Ti8Ru13Ge7 (P-1, No. 2) by DFT (r2SCAN) -> crystal density 9.41 g/cm³, E_hull (compound itself excluded from the hull) 48 meV/atom, energy of cohesion 5.95 eV atom⁻¹, DOS at EF 0.22 per eV per atom
Er8AgAl7O24 (P-1, No. 2) by r²SCAN0 -> crystal density 8.27 g/cm³, E_hull (compound itself excluded from the hull) 58 meV/atom
CaNdNi4P4 (P4/mmm, No. 123) by DFT (r2SCAN) -> crystal density 6.25 g/cm³, E_hull (compound itself excluded from the hull) -1 meV/atom, DOS at EF 0.35 per eV per atom
full-Heusler Ru2VSi by DFT (r2SCAN) -> crystal density 9.11 g/cm³, energy of cohesion 6.13 eV atom⁻¹, DOS at EF 0.511 per eV per atom
PbMgIn4Te4I4 (P3m1, No. 156) by r²SCAN+rVV10 -> crystal density 5.51 g/cm³
Dy2O2(CN2) (P-3m1) by DFT (r2SCAN) -> crystal density 6.80 g/cm³, E_hull (compound itself excluded from the hull) -73 meV/atom
Rb3GdLu2O6 (P63/mcm, No. 193) by DFT (r2SCAN) -> crystal density 7.13 g/cm³, energy of cohesion 5.58 eV atom⁻¹
Y2Be2SiO7 (P21, No. 4) by DFT (r2SCAN) -> crystal density 4.40 g/cm³, E_hull (compound itself excluded from the hull) 23 meV/atom, energy of cohesion 6.79 eV atom⁻¹; vs measured: Y2Be2SiO7 (P-421m): density = 4280 kg/m³
CuGaSiTe4 (Pc) by r²SCAN+rVV10 -> crystal density 5.59 g/cm³, E_hull (compound itself excluded from the hull) 9 meV/atom, energy of cohesion 3.35 eV atom⁻¹; vs measured: CuGaSiTe4 (tetragonal): density = 5.32 g/cm³ (experimental density)
Ti4V2NiPd (Pmmm, No. 47) by DFT (r2SCAN) -> crystal density 6.47 g/cm³, E_hull (compound itself excluded from the hull) 67 meV/atom, energy of cohesion 4.82 eV atom⁻¹, DOS at EF 1.07 per eV per atom
CaNb2Ir2 (I4/mmm, No. 139) by DFT (r2SCAN) -> crystal density 9.84 g/cm³, E_hull (compound itself excluded from the hull) -8 meV/atom, energy of cohesion 6.39 eV atom⁻¹, DOS at EF 0.53 per eV per atom
HgZn2GaAsSe3 (Pmm2, No. 25) by r²SCAN+rVV10 -> crystal density 6.19 g/cm³, E_hull (compound itself excluded from the hull) 54 meV/atom, energy of cohesion 2.84 eV atom⁻¹
Mg2Ge3As2Te (P-4m2, No. 115) by r²SCAN+rVV10 -> crystal density 4.35 g/cm³, E_hull (compound itself excluded from the hull) 77 meV/atom, energy of cohesion 3.42 eV atom⁻¹
Rb2MgBr4 (I4/mmm, No. 139) by r²SCAN+rVV10 -> crystal density 3.66 g/cm³, E_hull (compound itself excluded from the hull) 8 meV/atom, energy of cohesion 3.23 eV atom⁻¹
Mg3In4 (I4/mmm, No. 139) by r²SCAN+rVV10 -> crystal density 5.52 g/cm³, E_hull (compound itself excluded from the hull) 11 meV/atom, energy of cohesion 2.40 eV atom⁻¹, DOS at EF 0.38 per eV per atom
Zr3W2N6 (R-3m) by DFT (r2SCAN) -> crystal density 9.26 g/cm³, energy of cohesion 6.60 eV atom⁻¹, DOS at EF 0.40 per eV per atom
Ac2O3 (Ia-3, No. 206) by r²SCAN+rVV10 -> crystal density 8.16 g/cm³, E_hull (compound itself excluded from the hull) 33 meV/atom, energy of cohesion 6.85 eV atom⁻¹; vs measured: Ac2O3 (P-3m1): density = 9.19 g/cm³ (printed as specific gravity)
Hf3Pb2C2 (P-3m1) by DFT (r2SCAN) -> crystal density 12.23 g/cm³, energy of cohesion 6.39 eV atom⁻¹, DOS at EF 0.61 per eV per atom
Sn3O4F4 (P2/c, No. 13) by r²SCAN+rVV10 -> crystal density 5.82 g/cm³, energy of cohesion 4.54 eV atom⁻¹
NbCoAl (Cmcm, No. 63) by DFT (PBEsol) -> crystal density 7.26 g/cm³, E_hull (compound itself excluded from the hull) 46 meV/atom, DOS at EF 1.22 per eV per atom
Sc2SiTe (R-3m) by r²SCAN+rVV10 -> crystal density 4.45 g/cm³, E_hull (compound itself excluded from the hull) 48 meV/atom, energy of cohesion 5.02 eV atom⁻¹, DOS at EF 0.15 per eV per atom
Mg2VRh4Al (Fd-3m, No. 227) by DFT (PBEsol) -> crystal density 8.15 g/cm³, E_hull (compound itself excluded from the hull) 27 meV/atom, DOS at EF 0.32 per eV per atom
Th3Zr3CN5 (Cm) by DFT (r2SCAN) -> crystal density 9.95 g/cm³, E_hull (compound itself excluded from the hull) 93 meV/atom, energy of cohesion 7.15 eV atom⁻¹, DOS at EF 0.34 per eV per atom
Ta24Os5Ir3 (Im-3, No. 204) by DFT (r2SCAN) -> crystal density 18.00 g/cm³, energy of cohesion 8.29 eV atom⁻¹, DOS at EF 0.538 per eV per atom
full-Heusler LiIrGa2 by DFT (LDA) -> crystal density 10.64 g/cm³, E_hull (compound itself excluded from the hull) -15 meV/atom, DOS at EF 0.37 per eV per atom
Cu16CdGa15Se16S15At (P1, No. 1) by r²SCANh -> crystal density 5.19 g/cm³, E_hull (compound itself excluded from the hull) 27 meV/atom
LiRh2O4 (Fd-3m, No. 227) by DFT (r2SCAN) -> crystal density 6.03 g/cm³, energy of cohesion 4.63 eV atom⁻¹, DOS at EF 0.554 per eV per atom
CsSbSe2 (P-3m1) by DFT (r2SCAN) -> crystal density 3.76 g/cm³, E_hull (compound itself excluded from the hull) 76 meV/atom, energy of cohesion 2.84 eV atom⁻¹; vs measured: CsSbSe2 (P21/c): density = 4.92 g/cm³ (direct density measurement)
CsBe4As3 (R-3m, No. 166) by r²SCAN+rVV10 -> crystal density 4.43 g/cm³, energy of cohesion 3.48 eV atom⁻¹
RaO (F-43m, No. 216) by r²SCAN+rVV10 -> crystal density 7.17 g/cm³, E_hull (compound itself excluded from the hull) 116 meV/atom, energy of cohesion 4.75 eV atom⁻¹
BaCaH4 (P21/c) by DFT (r2SCAN) -> crystal density 3.30 g/cm³, E_hull (compound itself excluded from the hull) 28 meV/atom, energy of cohesion 2.87 eV atom⁻¹
Mg15BeO16 (F-43m, No. 216) by DFT (LDA) -> crystal density 3.62 g/cm³, E_hull (compound itself excluded from the hull) 653 meV/atom